Simulation summary

- Al2GaInP2N2 in No. 6: DFT-r2SCAN (remark: doubtful: it includes the strain energy of another functional's geometry) energy of mixing from InGaAl2N4 and InGaAl2P4 in the Pm structure 229.7 meV/atom